Calculated properties

gaseous Ru(allyl)Cl(CO) (name: (allyl)(carbonyl)chlororuthenium) was studied in ωB97M-V//ωB97X-D3(BJ), where its Ru 4d contribution to the orbital occupied by the extra electron at the optimized anion geometry equals 79 %, its Cl 3p contribution to the orbital occupied by the extra electron at the optimized anion geometry equals 7 %, its C 2p contribution to the orbital occupied by the extra electron at the optimized anion geometry equals 7 % and its root-mean-square (RMS) radius of the orbital occupied by the extra electron in the geometry-optimized anion equals 1.5 Å.
Within ωB97M-V//ωB97X-D3(BJ), gaseous RuS2 (name: ruthenium disulfide) (remark: a ground state's spin is unsure) is found to have a Ru 4d contribution to the orbital occupied by the extra electron at the optimized anion geometry of 82 %, a S 3p contribution to the orbital occupied by the extra electron at the optimized anion geometry of 12 %, a Ru 5s contribution to the orbital occupied by the extra electron at the optimized anion geometry of 4 % and a root-mean-square (RMS) radius of the orbital occupied by the extra electron in the geometry-optimized anion of 1.3 Å.
Within ωB97M-V//ωB97X-D3(BJ), gaseous Ru(NH2)3 (name: triamidoruthenium) is found to have a Ru 4d contribution to the orbital occupied by the extra electron at the optimized anion geometry of 67 %, a Ru 5s contribution to the orbital occupied by the extra electron at the optimized anion geometry of 28 %, a N 2p contribution to the orbital occupied by the extra electron at the optimized anion geometry of 4 % and a root-mean-square (RMS) radius of the orbital occupied by the extra electron in the geometry-optimized anion of 1.6 Å.
Within ωB97M-V//ωB97X-D3(BJ), gaseous RuClBr (name: bromochlororuthenium) is found to have a Ru 4d contribution to the orbital occupied by the extra electron at the optimized anion geometry of 59 %, a Ru 5s contribution to the orbital occupied by the extra electron at the optimized anion geometry of 34 % and a root-mean-square (RMS) radius of the orbital occupied by the extra electron in the geometry-optimized anion of 1.6 Å.
Within ωB97M-V//ωB97X-D3(BJ), gaseous RuF5 (name: ruthenium pentafluoride) (remark: a ground state's spin is unsure) is found to have a Ru 4d contribution to the orbital occupied by the extra electron at the optimized anion geometry of 50 %, a F 2p contribution to the orbital occupied by the extra electron at the optimized anion geometry of 43 % and a root-mean-square (RMS) radius of the orbital occupied by the extra electron in the geometry-optimized anion of 1.5 Å.
Within ωB97M-V//ωB97X-D3(BJ), gaseous RuEt(CO) (name: carbonyl(ethyl)ruthenium) (remark: a ground state's spin is unsure) is found to have a Ru 4d contribution to the orbital occupied by the extra electron at the optimized anion geometry of 62 %, a Ru 5s contribution to the orbital occupied by the extra electron at the optimized anion geometry of 34 % and a root-mean-square (RMS) radius of the orbital occupied by the extra electron in the geometry-optimized anion of 1.7 Å.
Within ωB97M-V//ωB97X-D3(BJ), gaseous Ru(CO)2(CNMe) (name: dicarbonyl(methyl isocyanide)ruthenium) is found to have a Ru 4d contribution to the orbital occupied by the extra electron at the optimized anion geometry of 37 %, a C 2p contribution to the orbital occupied by the extra electron at the optimized anion geometry of 26 %, a C 2s contribution to the orbital occupied by the extra electron at the optimized anion geometry of 12 %, an O 2p contribution to the orbital occupied by the extra electron at the optimized anion geometry of 7 %, a N 2p contribution to the orbital occupied by the extra electron at the optimized anion geometry of 6 % and a proportion of the added electron's orbital lying outside the occupied shells of the free atoms at the optimized anion geometry of 11 %.